Calculated properties

Q: What does B2GP-PLYP-D3(BJ)//ωB97X-D3(BJ) give for gas-phase C₅F₁₀O fragmentation yielding CF₃CFC(O)CF₃ and CF₃ (parent molecule: perfluoro(3-methyl-2-butanone)) (remark: not checked against measurements)?
A: The bond dissociation energy (BDE) at 0 K is 3.32 eV.

Q: What does ωB97M-V//ωB97X-D3(BJ) give for the gas-phase dissociation InMe3(NCMe) → InMe2(NCMe) + CH3 (NCMe: acetonitrile) (remark: not checked against measurements)?
A: The bond dissociation energy (BDE) at 0 K is 2.84 eV.

Task: estimate the B2GP-PLYP-D3(BJ)//ωB97X-D3(BJ) result for the gas-phase dissociation MoCp2Br2 → MoCpBr2 + Cp (remark: not checked against measurements).
Answer: bond dissociation energy (BDE) at 0 K 3.25 eV

Q: What does ωB97M-V//ωB97X-D3(BJ) give for the gas-phase dissociation ZrMe2 → ZrMe + CH3 (remark: not checked against measurements; a ground state's spin is unsure)?
A: The bond dissociation energy (BDE) at 0 K is 2.92 eV.

Task: estimate the ωB97M-V//ωB97X-D3(BJ) result for the gas-phase dissociation Ta(NEtMe) → Ta + NEtMe (remark: not checked against measurements; an atom's spin-orbit lowering may be too small).
Answer: bond dissociation energy (BDE) at 0 K 3.36 eV

Task: estimate the B2GP-PLYP-D3(BJ)//ωB97X-D3(BJ) result for the gas-phase dissociation In(OEt)3 → In(OEt)2 + OEt (remark: not checked against measurements; a structure keeps a stray imaginary mode).
Answer: bond dissociation energy (BDE) at 0 K 2.96 eV

Q: What does r2SCAN-D4//ωB97X-D3(BJ) give for the gas-phase dissociation c-C4H2F4 → C4H2F3 (SMILES F[C]1C=CC1(F)F) + F (parent molecule: 3,3,4,4-tetrafluorocyclobutene) (remark: not checked against measurements)?
A: The bond dissociation energy (BDE) at 0 K is 4.68 eV.

Task: estimate the B2GP-PLYP-D3(BJ)//ωB97X-D3(BJ) result for the gas-phase dissociation Sn(iPr) → Sn + iPr (remark: not checked against measurements; an atom's spin-orbit lowering may be too small).
Answer: bond dissociation energy (BDE) at 0 K 1.88 eV

Task: estimate the B2GP-PLYP-D3(BJ)//ωB97X-D3(BJ) result for the gas-phase dissociation Rh(C4H6) → Rh + 1,3-C4H6 (ligand: butadiene) (remark: not checked against measurements; a ground state's spin is unsure; an atom's spin-orbit lowering may be too small).
Answer: bond dissociation energy (BDE) at 0 K 2.17 eV

Task: estimate the B2GP-PLYP-D3(BJ)//ωB97X-D3(BJ) result for the gas-phase dissociation Sn(CH2Ph)Cl3 → Sn(CH2Ph)Cl2 + Cl (remark: not checked against measurements).
Answer: bond dissociation energy (BDE) at 0 K 3.62 eV

Task: estimate the r2SCAN-D4//ωB97X-D3(BJ) result for the gas-phase dissociation GeEt3Cl → GeEt3 + Cl (remark: not checked against measurements).
Answer: bond dissociation energy (BDE) at 0 K 4.46 eV

Q: What does PBE0-D3(BJ)//ωB97X-D3(BJ) give for the gas-phase dissociation GaMe2(OH) → GaMe(OH) + CH3 (remark: not checked against measurements)?
A: The bond dissociation energy (BDE) at 0 K is 3.07 eV.